{"compound": "Al2Ir", "space_group": "P4/mmm", "method": "WC", "density of electronic states g(E) within roughly 0.2 eV on either side of the Fermi level [states/eV per atom]": 0.326}
{"compound": "tetratin triphosphide (Sn4P3)", "space_group": "R-3m, No. 166", "system": "+1.5% uniaxial strain along [11-20]", "method": "DFT-PBE", "density of electronic states g(E) within roughly 0.2 eV on either side of the Fermi level [states/eV per atom]": 0.321, "E(ε) − E(0) [meV per atom]": 1.328, "longitudinal stress in uniaxial tension (+) or compression (−) [GPa]": 1.186}
{"compound": "V8CN", "space_group": "P4/mmm, No. 123", "method": "DFT-PBE", "density of electronic states g(E) within roughly 0.2 eV on either side of the Fermi level [states/eV per atom]": 1.298}
{"compound": "SnMoS4", "space_group": "Cm, No. 8", "system": "-4.5% biaxial strain in the (100) plane", "method": "PBE+D3(BJ)", "density of electronic states g(E) within roughly 0.2 eV on either side of the Fermi level [states/eV per atom]": 0.339, "E(ε) − E(0) [meV per atom]": 41.97, "average in-plane stress (σ_xx + σ_yy)/2 (tensile > 0) [GPa]": -7.947}
{"compound": "WSiC2", "space_group": "P63mc, No. 186", "system": "+3% uniaxial strain along [11-20]", "method": "DFT-PBE", "density of electronic states g(E) within roughly 0.2 eV on either side of the Fermi level [states/eV per atom]": 0.345, "E(ε) − E(0) [meV per atom]": 10.29, "longitudinal stress in uniaxial tension (+) or compression (−) [GPa]": 9.539}
{"compound": "FeCoNi", "space_group": "P3m1", "system": "-3% uniaxial strain along [0001]", "method": "DFT-r2SCAN", "density of electronic states g(E) within roughly 0.2 eV on either side of the Fermi level [states/eV per atom]": 1.017, "mean Fermi velocity ⟨v_F⟩ [10⁵ m/s]": 2.757, "spin polarisation near the Fermi level [%]": -74.93, "largest local spin magnetic moment μ_spin [Bohr magnetons]": 2.744}
{"compound": "SnV4Ge5", "space_group": "Imm2, No. 44", "method": "DFT (LDA)", "density of electronic states g(E) within roughly 0.2 eV on either side of the Fermi level [states/eV per atom]": 0.761}
{"compound": "NaTiNI", "space_group": "R3m, No. 160", "method": "revPBE", "density of electronic states g(E) within roughly 0.2 eV on either side of the Fermi level [states/eV per atom]": 0.335, "mean Fermi velocity ⟨v_F⟩ [10⁵ m/s]": 1.791, "spin polarisation near the Fermi level [%]": 93.36, "largest local spin magnetic moment μ_spin [Bohr magnetons]": 0.931}
{"compound": "PtNi2Cu4", "space_group": "R3m, No. 160", "system": "+2% uniaxial strain along [0001]", "method": "DFT-PBEsol", "density of electronic states g(E) within roughly 0.2 eV on either side of the Fermi level [states/eV per atom]": 0.677}
{"compound": "ZrMoP2Cl2", "system": "sheet", "method": "DFT (LDA)", "density of electronic states g(E) within roughly 0.2 eV on either side of the Fermi level [states/eV per atom]": 0.757}
{"compound": "Ti2ZrMoC4", "space_group": "C2/m, No. 12", "method": "rSCAN", "density of electronic states g(E) within roughly 0.2 eV on either side of the Fermi level [states/eV per atom]": 0.329}
{"compound": "Co3Pt2Cu3", "space_group": "P-4m2, No. 115", "system": "+2.25% uniaxial strain along [001]", "method": "TPSS", "density of electronic states g(E) within roughly 0.2 eV on either side of the Fermi level [states/eV per atom]": 0.976, "spin polarisation near the Fermi level [%]": -62.16, "largest local spin magnetic moment μ_spin [Bohr magnetons]": 1.812}
{"compound": "FeCoB2", "space_group": "Pmn21, No. 31", "method": "AM05", "density of electronic states g(E) within roughly 0.2 eV on either side of the Fermi level [states/eV per atom]": 0.609, "spin polarisation near the Fermi level [%]": -67.02, "largest local spin magnetic moment μ_spin [Bohr magnetons]": 1.204}
{"compound": "Li2Pd", "space_group": "P6/mmm, No. 191", "method": "DFT-PBE", "density of electronic states g(E) within roughly 0.2 eV on either side of the Fermi level [states/eV per atom]": 0.242, "mean Fermi velocity ⟨v_F⟩ [10⁵ m/s]": 8.360}
{"compound": "Co2AlGa", "space_group": "Fm-3m, No. 225", "method": "DFT-r2SCAN", "density of electronic states g(E) within roughly 0.2 eV on either side of the Fermi level [states/eV per atom]": 0.489, "mean Fermi velocity ⟨v_F⟩ [10⁵ m/s]": 2.855, "G_H [GPa]": 108.8, "E_VRH [GPa]": 276.5, "stiffness matrix element C11 [GPa]": 293.4, "stiffness matrix element C12 [GPa]": 155.8}
{"compound": "Sr2GaMnO5F", "space_group": "Pmmm, No. 47", "method": "DFT-PBEsol", "remark": "not the ground state; doubtful", "density of electronic states g(E) within roughly 0.2 eV on either side of the Fermi level [states/eV per atom]": 0.091, "spin polarisation near the Fermi level [%]": 87.29}
{"compound": "ScGe2InTe5", "space_group": "P3m1, No. 156", "method": "DFT-PBE", "density of electronic states g(E) within roughly 0.2 eV on either side of the Fermi level [states/eV per atom]": 0.415}
{"compound": "AlB3N2P2", "space_group": "P3m1, No. 156", "system": "+2.4% biaxial strain in the (0001) plane", "method": "GFN1-xTB (tight binding)", "density of electronic states g(E) within roughly 0.2 eV on either side of the Fermi level [states/eV per atom]": 0.183, "E(ε) − E(0) [meV per atom]": 22.02, "average in-plane stress (σ_xx + σ_yy)/2 (tensile > 0) [GPa]": 12.43}
{"compound": "Ru2Ge", "space_group": "P63/mmc, No. 194", "system": "at 4.5 GPa", "method": "BLYP", "density of electronic states g(E) within roughly 0.2 eV on either side of the Fermi level [states/eV per atom]": 1.385, "spin polarisation near the Fermi level [%]": -33.41, "largest local spin magnetic moment μ_spin [Bohr magnetons]": 0.566}
{"compound": "HfZrN2", "space_group": "P4/mmm, No. 123", "method": "DFT-PBE", "density of electronic states g(E) within roughly 0.2 eV on either side of the Fermi level [states/eV per atom]": 0.311}
{"compound": "Ga2Al2N3As", "space_group": "P3m1, No. 156", "system": "+2.4% shear strain between [0001] and [1-100]", "method": "PBE+D3(BJ)", "remark": "doubtful: the average over energy may be far from the value at the Fermi level itself, and can even change the other way", "density of electronic states g(E) within roughly 0.2 eV on either side of the Fermi level [states/eV per atom]": 0.113}
{"compound": "CsCl-type ScAg", "method": "optB88-vdW", "density of electronic states g(E) within roughly 0.2 eV on either side of the Fermi level [states/eV per atom]": 0.842, "mean Fermi velocity ⟨v_F⟩ [10⁵ m/s]": 4.326}
{"compound": "BaPd2PAs", "space_group": "P4mm, No. 99", "method": "DFT-PBEsol", "density of electronic states g(E) within roughly 0.2 eV on either side of the Fermi level [states/eV per atom]": 0.385}
{"compound": "CuIn", "space_group": "Pm-3m, No. 221", "method": "DFT-PBEsol", "density of electronic states g(E) within roughly 0.2 eV on either side of the Fermi level [states/eV per atom]": 0.403, "mean Fermi velocity ⟨v_F⟩ [10⁵ m/s]": 10.52, "ΔE relative to Imma [meV per atom]": 33.28}
{"compound": "ZrW3TiC5", "space_group": "R3m, No. 160", "method": "DFT-r2SCAN", "density of electronic states g(E) within roughly 0.2 eV on either side of the Fermi level [states/eV per atom]": 0.416}
{"compound": "Sr2LuIn", "space_group": "Fm-3m, No. 225", "method": "WC", "density of electronic states g(E) within roughly 0.2 eV on either side of the Fermi level [states/eV per atom]": 0.558, "mean Fermi velocity ⟨v_F⟩ [10⁵ m/s]": 3.673}
{"compound": "HfTiCr2N4", "space_group": "P2/m, No. 10", "system": "on the lattice of HfTiV2N4", "method": "DFT-PBEsol", "density of electronic states g(E) within roughly 0.2 eV on either side of the Fermi level [states/eV per atom]": 0.273, "spin polarisation near the Fermi level [%]": -48.65, "largest local spin magnetic moment μ_spin [Bohr magnetons]": 2.291}
{"compound": "Ag2PdSn", "space_group": "Pm", "system": "-1% biaxial strain in the (100) plane", "method": "DFT-r2SCAN", "density of electronic states g(E) within roughly 0.2 eV on either side of the Fermi level [states/eV per atom]": 0.339, "E(ε) − E(0) [meV per atom]": 1.613, "average in-plane stress (σ_xx + σ_yy)/2 (tensile > 0) [GPa]": -1.462}
{"compound": "Mn3Ge", "space_group": "Pm-3m, No. 221", "method": "DFT-PBEsol", "density of electronic states g(E) within roughly 0.2 eV on either side of the Fermi level [states/eV per atom]": 1.105, "mean Fermi velocity ⟨v_F⟩ [10⁵ m/s]": 1.890, "spin polarisation near the Fermi level [%]": 63.90}
{"compound": "alpha-zirconium monosilicide", "method": "revTPSS", "density of electronic states g(E) within roughly 0.2 eV on either side of the Fermi level [states/eV per atom]": 0.250}
{"compound": "LiAu2", "space_group": "P-3m1, No. 164", "method": "rSCAN", "density of electronic states g(E) within roughly 0.2 eV on either side of the Fermi level [states/eV per atom]": 0.240, "mean Fermi velocity ⟨v_F⟩ [10⁵ m/s]": 12.66}
{"compound": "Pt2Au2CdGe", "space_group": "P-6m2, No. 187", "method": "PW91", "density of electronic states g(E) within roughly 0.2 eV on either side of the Fermi level [states/eV per atom]": 0.395}